DFT results

antiperovskite Nd3TlN, (110) face by r2SCAN meta-GGA => E_vac − EF 2.39 eV
TiW2Re (space group No. 71), (015) face by r2SCAN meta-GGA => E_vac − EF 4.11 eV
WIr2 (space group No. 62), (100) face by r2SCAN meta-GGA => E_vac − EF 5.00 eV
Mn5Ga (space group No. 12), (011) face by r2SCAN meta-GGA => E_vac − EF 3.67 eV
Zr4PdGa (space group No. 97), (112) face by r2SCAN meta-GGA => E_vac − EF 3.76 eV
D022 NbAl3, (112) face by r²SCAN+rVV10 => E_vac − EF 4.36 eV
La2Rh2In (space group No. 15), (010) face by r2SCAN meta-GGA => E_vac − EF 3.13 eV
VW (space group No. 65), (101) face by r2SCAN meta-GGA => E_vac − EF 4.15 eV
Mn3Pd7 (space group No. 12), (100) face by r2SCAN meta-GGA => E_vac − EF 4.31 eV
Zr4ZnSi (space group No. 124), (211) face by r2SCAN meta-GGA => E_vac − EF 3.97 eV
Ti6Fe7Al16 (space group No. 225), (100) face by r2SCAN meta-GGA => E_vac − EF 4.28 eV
Ac2InTe (space group No. 225), (321) face by r2SCAN meta-GGA => E_vac − EF 3.04 eV